Calculated properties

[rev-vdW-DF2] Ru(EtCp)(dmpd) adsorbed on Ru(0001) precovered with 3.8 NH per nm², 1.59 nm² cell, dmpd: 2,4-dimethylpentadienyl: total net Bader charge summed over the adsorbate atoms = -0.09 e, ΔΦ_ads = -0.70 eV, highest harmonic wavenumber of the adsorbate = 3139 1/cm
[HISS + one-dimensional multiphonon theory with HSE06 coupling] monoclinic hafnium dioxide, Hf self-interstitial (Hf_i), N↑ − N↓ equivalent to 0 μB at q = +2 and 1 μB at q = +1 (remark: a lower electronic state was found; near or past the s-wave limit, so it only shows fast capture; such values missed their lab check badly, and real capture can be far faster): electron trapping cross-section at 300 K, direct multiphonon mechanism, trap charge +2 before capture = 5.2e-15 cm²
[ωB97M-V/SMD//B3LYP-D4 with 12 explicit outer waters] [SiF2(OH)2(H2O)](aq), trigonal bipyramidal, S = 0: Σq_IAO(outer H2O) = 0.19 e
[DFT (r2SCAN)] amorphous InGaZnO4 (cooled at 3 K/ps), O atom (bonded to 1 In, 1 Ga and 1 Zn; 2.79 Å from the defect) at an O vacancy holding one H (charge +1; as H on metal; the missing O was bonded to 2 Ga and 1 Zn; nearest metals Ga at 1.8 Å, Ga at 2.0 Å, Zn at 2.7 Å, Zn at 2.9 Å and Zn at 3.2 Å) (remark: such values missed their lab check; a learned potential made the glass): ¹⁷O quadrupolar coupling constant C_Q = -4.68 MHz, EFG asymmetry parameter η = 0.68
[ωB97X-D3(BJ)] gaseous ZrOBr⁻, singlet, anion of: bromooxozirconium: harmonic wavenumber of normal mode 1 of 3 in order of increasing frequency = 133 1/cm, harmonic wavenumber of normal mode 2 of 3 in order of increasing frequency = 242 1/cm, harmonic wavenumber of normal mode 3 of 3 in order of increasing frequency = 936 1/cm
[hybrid DFT (HSE06)] sinoite (disilicon dinitride oxide), N–vacancy defect pair (N_O–V_O), charge +2, spin 1/2, about Cs symmetry, nucleus: O with 2 Si at 1.61 to 1.63 Å, 5.18 Å from the atom with the most spin, mean of 2 alike: isotropic ¹⁷O HFCC = -2.31 MHz, uniaxial hyperfine constant b of the oxygen-17 nucleus (A∥ = a + 2b) = -0.42 MHz, ¹⁷O quadrupole coupling constant = -5.25 MHz, EFG asymmetry parameter η = 0.05, Voronoi spin population of the atom = 0.002 electrons, net p-electron spin within the atom's projector augmented-wave sphere = 0.002 electrons
[r²SCAN+rVV10] Se on S's site in free-standing monolayer 1T-ZrS2 (remark: such values missed their lab check): trap level Et − Ev (+2/0) = -0.30 eV, trap depth Ec − Et (+2/0) = 1.83 eV, charge-state transition energy E(+2/0) on the absolute vacuum scale = -7.10 eV
[optB88-vdW//r²SCAN+rVV10] Cu (111), bare, reaction HfCp(NMe2)3 → C11H22HfN3* + H* (by C-H scission; HfCp(NMe2)3 = (cyclopentadienyl)tris(dimethylamido)hafnium) at a full inhibitor layer of butyl(dimethylamino)dimethylsilane (bound by SiMe2(nBu)(NMe2) → SiC8H20N* + ½ H2; 1.3 per nm²), less one molecule per cell,, cell footprint 1.48 nm² (remark: not checked against measurements): ETS relative to the separated reactants = -0.64 eV, ΔE‡ (from the adsorbed state) = 0.77 eV, transition-state destabilization by the inhibitor (positive if raised), inhibited minus uninhibited surface at their respective best sites = -0.10 eV, reaction energy from the separated reactants to the adsorbed products = -0.78 eV
[ωB97M-V//ωB97X-D3(BJ)] gas-phase ligand exchange MoH2Cp2 + AlI3 → MoHCp2I + AlHI2: Eckart tunneling correction factor for the highest transition state at 100 °C = 1, Eckart tunneling correction factor for the highest transition state at 200 °C = 1, Eckart tunneling correction factor for the highest transition state at 300 °C = 1, Eckart tunneling correction factor for the highest transition state at 400 °C = 1
[r²SCAN+rVV10] β-ZrF4(100), top Zr atom (originally bonded to 6 F), 1.54 nm² cell: Bader charge of the Zr atom = 2.88 e, bond length from the Zr atom to its nearest bonded surface atom = 2.02 Å
[ωB97M-V/C-PCM//B3LYP-D4] aqueous cleavage of the Ga-O bond of [Ga(OH)3-OSi(OH)3]⁻ (a cluster model of a silicate of Ga) by H2O2 (keeping its O-O bond), 3 extra explicit H2O, [etchant] = 1 M, incoming ligand coordinates to the metal first (remark: this method missed its lab check; the change with temperature is unreliable; the metal has fewer neighbors than in many solids, so may react far more easily than its film; the metal may hold too few waters; ωB97M-V's barriers on metals are below measured ones; forms with a further bridge, which can be much lower, were left out): log10 of the per-bond transition state theory rate in s⁻¹ at 80 °C in 1 M etchant = 2.2
[r²SCAN+rVV10] amorphous Al2O3 with 7.2 OH/nm², reaction O-[C4H12NSi]* + HfCl4 → O-HfCl3* + [C4H12NSi]Cl at a full inhibitor layer of bis(dimethylamino)dimethylsilane (bound by SiMe2(NMe2)2 + H* → SiC4H12N* + C2H7N; 1.8 per nm²), cell footprint 1.11 nm² (remark: not checked against measurements; one patch of a glass that a learned potential made; the slab has a lower form): reaction energy from the separated reactants to the adsorbed products = -0.34 eV
[HSE06 on r²SCAN geometries] amorphous InGaO_x (In/Ga = 3/1), O atom (bonded to 4 In; 3.67 Å from the defect) at an O vacancy (charge 0; the missing O was bonded to 3 In; nearest metals In at 1.7 Å, In at 2.0 Å, In at 2.1 Å, In at 3.7 Å and In at 3.7 Å) (remark: such values missed their lab check; a learned potential made the glass; the structure isn't a minimum in HSE06; it may ionize in a larger cell): ¹⁷O quadrupolar coupling constant C_Q = -2.36 MHz
[vdW-DF2] atomic S/Co(0001), clean surface, surface coverage 1.19 /nm² (remark: the same calculation in r2SCAN+rVV10 missed its lab check): adsorption energy, negative when adsorption is favourable = -4.34 eV
[DD-r²SCAN] 4H-carborundum, carbon divacancy (V_C–V_C), C_k–C_k site pair, M(q = +1) = 1 μ_B, M(q = 0) = 0 μ_B (remark: such values missed their lab check): vertical PL energy, conduction band electron captured by the defect at q = +1 = 1.11 eV, vertical photoionization energy for electron emission from charge state 0 = 2.16 eV, vertical photoluminescence energy for hole capture at charge 0 = 1.34 eV, E_opt (vertical), hole photoionization to the valence band from charge +1 = 2.39 eV
[r²SCAN+rVV10] fluorinated wurtzite ZnO (10-10) surface with an F coverage of 11.9 nm⁻², reaction Zn* + 2 F* + 2 CH3COOH(g) → Zn vacancy + Zn(CH3COO)2(g) + 2 HF(g) at a top Zn atom (originally bonded to 4 F and 1 O), simulation cell with a 1.34 nm² cross-section parallel to the surface (remark: this method missed its lab check on which materials etch; the surface is metastable, as it has a lower form): net reaction energy per atom removed = 2.20 eV
[HISS] alpha-quartz silicon(IV) oxide (space group P3221, trigonal), Hf–H defect pair (Hf_Si–H_i), M_tot = 1 μ_B at q = 0, M_tot = 0 μ_B at q = -1, metastable state at q = 0 (remark: one charge is never the lowest (negative U); such values missed their lab check): vertical PL energy, conduction band electron captured by the defect at q = 0 = 0.92 eV, vertical photoionization energy for electron emission from charge state -1 = 6.58 eV, vertical photoluminescence energy for hole capture at charge -1 = 2.40 eV, E_opt (vertical), hole photoionization to the valence band from charge 0 = 8.06 eV
[rev-vdW-DF2] AlH(CH3) adsorbed on Al/Rh-terminated RhAl(110) (remark: a bond is so stretched that an adsorbate may be little more than its pieces): total net Bader charge summed over the adsorbate atoms = 0.91 e, adsorption-induced work function shift Δφ for a surface area of 1.01 nm² per adsorbate = -0.34 eV, highest harmonic wavenumber of the adsorbate = 3025 1/cm
[rev-vdW-DF2] CHOH adsorbed on Si-terminated TaSi2(10-12) (remark: the surface itself rearranges): total net Bader charge summed over the adsorbate atoms = -1.13 e, adsorption-induced work function shift Δφ for a surface area of 1.53 nm² per adsorbate = -0.16 eV, highest harmonic wavenumber of the adsorbate = 3156 1/cm
[DFT (PBEsol)] wz-Zn0.67Mg0.33O with Al and compensating vacancies on 8.33% and 4.17% of the cation lattice sites, respectively, zero stress, single Zn26Mg16Al4O48 SQS, monodomain state (remark: the same calculation in r2SCAN+rVV10 missed its lab check): d33 = 23.5 pm/V, d31 = -9.6 pm/V, d15 = -11.3 pm/V, film piezoelectric modulus d33,f under substrate clamping, along c = 11.22 pm/V
[LAK + Landauer transport] Ti at the Σ11 (113)[1-10] symmetric tilt grain boundary in fcc Al, substituting for Al, 1.08 solute atoms per nm² (remark: the same calculation in r2SCAN missed its lab check on pure metals' clean boundaries; may not be converged): ΔγGB (specific resistance change from the clean GB) = 0.096 fΩ m², area-normalized resistance = 0.457 fΩ m², mean probability of electron backscattering at the interface = 39.2 %, G/A (Landauer) = 0.8569 ×10¹⁵ S/m²
[HSE06 ΔSCF on r²SCAN+rVV10 geometries] Si(100)-2×1 surface saturated with H–Si–Si–OH dimers, all oriented the same way within a row, surface Si atom (bonded to H and 2 Si, and to C of the adsorbate; 1.4 Å below the adsorbate-free surface's top heavy atom) beside reacted acetic acid (inserted into a surface Si-Si bond), at a coverage of 0.85/nm² (remark: other products may be lower): Si 2p3/2 XPS peak position on a binding-energy scale zeroed at the adsorbate-free surface's vacuum level and calibrated with one measured line = 104.13 eV, XPS chemical shift of Si 2p3/2 from the substrate component = 0.44 eV
[LAK on r²SCAN geometries] amorphous InZnO_x (In/Zn = 1/1), O atom (bonded to 3 In and 1 Zn; 3.71 Å from the defect) at an O vacancy (charge 0; the missing O was bonded to 4 In; nearest metals In at 1.7 Å, In at 2.2 Å, In at 2.3 Å, In at 2.6 Å and Zn at 3.1 Å) (remark: such values missed their lab check; a learned potential made the glass; includes a lasting rearrangement of the glass): ¹⁷O quadrupolar coupling constant C_Q = -1.70 MHz
[self-consistent HSE06 on r²SCAN+rVV10 geometries] short-circuited MoN(0001)/ZrO2(001)/MoN(0001) capacitor with a polar Pca2_1 film and N-terminated electrodes, MFM stack with abrupt interfaces, single-domain FE of 8 cation layers, NiAs-type MoN strained to the FE lattice, P counted from nonpolar cubic fluorite (remark: the same calculation in HSE06 missed its lab check; the electrode is strained by up to 7.6%; an electrode reconstructed; a hybrid is unreliable in the metal): electron barrier height for polarization directed away from the interface = 2.04 eV, φBn at the interface where P points from the film into the electrode = 3.84 eV, hole barrier height for polarization directed away from the interface = 3.52 eV, hole barrier height for polarization directed toward the interface = 1.72 eV